First-principles data

Within r2SCAN+rVV10, PdPb2Se [R-3m] is found to have a total magnetic moment per atom of 0.00 μ_B/atom.

Within r2SCAN meta-GGA, tetragonal La₅PbSi₂O [P4/ncc] is found to have a total magnetic moment per atom of 0.00 μ_B/atom.